NaMgP (space group P4/nmm) | r2SCAN | arithmetic mean of the Voigt and Reuss shear moduli 24.96 GPa | VRH-averaged elastic modulus E 62.19 GPa | C11 93.47 GPa | C12 4.88 GPa | C13 23.42 GPa
cubic antiperovskite Na₃OI | mBJ | orientationally averaged effective hole mass (harmonic average) 2.598 m_e
rhombohedral YAl₃O₆ (space group R3, rhombohedral) | r2SCAN+D3(BJ) | cell volume per atom 9.5 Å3/atom
tetragonal NaTaO₃ (space group P4/mbm, tetragonal) | PBE (remark: doubtful) | orientationally averaged effective hole mass (harmonic average) 1.690 m_e
orthorhombic KCo₄SbO₇ (space group Cmc2₁, orthorhombic) | PBE+U | unit cell dimension a 6.203 Å | b 10.73 Å | c 10.08 Å
rock-salt NaH, +2.4% uniaxial deformation along [001], cell otherwise fixed | TPSS (remark: doubtful) | orientationally averaged effective hole mass (harmonic average) 1.523 m_e
trigonal LaLuO₃ (space group P3m1, trigonal), -2.4% equibiaxial strain in (0001) | SevenNet-0 (machine-learned potential) | cell volume per atom 14.4 Å3/atom
α-GaPO₄, -1.5% [112̄0] uniaxial strain | PET-OMAD-S (machine-learned potential) | elastic strain energy 0.500 meV per atom | uniaxial stress (tension positive) -0.801 GPa
tetragonal In₃PSb₂ (space group I4/mmm, tetragonal), at a pressure of 3 GPa | r2SCAN | DOS within ~0.2 eV of E_F 0.517 states/eV per atom
orthorhombic LiNi₃Cu₃Ge (space group Amm2, orthorhombic) | MACE-MPA-0 (machine-learned potential) (remark: without LO-TO splitting) | highest optical phonon frequency at Γ 417 cm^-1
monoclinic HfSn₂TiO₈ (space group C2/m, monoclinic) | PBEsol | ε_s 28.1
orthorhombic LiAgH₂O₂ (space group Pma2, orthorhombic), at a pressure of 6 GPa | r2SCAN+D3(BJ) | average electron effective mass 0.63 m_e
tetragonal PbHfN₂ (space group P4/nmm, tetragonal) | PBEsol | average electron effective mass 0.19 m_e
orthorhombic InCuO (space group Cmme, orthorhombic) | PBEsol | DOS within ~0.4 eV of E_F 0.146 states/eV per atom
CrTiN2 (space group P4/mmm), +2.4% uniaxial strain along [001] | r2SCAN | cell volume per atom 9.4 Å3/atom
trigonal Mg₂SnSe₂Te (space group P3m1, trigonal), at a pressure of 1.5 GPa | PBE | cell volume per atom 24.4 Å3/atom
tetragonal CsNaF₂ (space group P4/mmm, tetragonal) | GW (G0W0@PBE) | theoretical minimum direct band gap 7.445 eV
hexagonal AlB₂ (space group P6/mmm, hexagonal), -1.5% equibiaxial strain in (0001) | MACE-MPA-0 (machine-learned potential) | cell volume per atom 8.3 Å3/atom
alpha-CaF₂, sheared by +4.5% between the [001] and [110] axes | HSEsol | theoretical energy band gap 9.38 eV [experimental value: unstrained CaF2 (Fm-3m): band gap = 11.8 eV]
orthorhombic PdCuSn₈ (space group C222, orthorhombic) | r2SCAN (remark: doubtful: it includes the strain energy of another functional's geometry) | formation energy from the elements -0.01 eV atom⁻¹
tetragonal SrZrO₂I₂ (space group P4mm, tetragonal) | PBE (remark: doubtful: it includes the strain energy of another functional's geometry) | formation energy from the elements -2.40 eV atom⁻¹
AlGaHfMoO8 (space group Cm), -1.2% biaxial strain in the (010) plane | r2SCAN | d_max from Mo to its first coordination shell 2.136 Å | perpendicular strain ε_⊥ along the (010) normal 0.798 %
trigonal Ba₃Si₆N₂O₁₂ (space group P3̄, trigonal), +1% [11̄00] uniaxial strain | PBEsol (remark: doubtful) | orientationally averaged effective hole mass (harmonic average) 1.829 m_e
Au2ZnGeS4 (space group I-42m) | r2SCAN | formation energy from the elements -0.29 eV atom⁻¹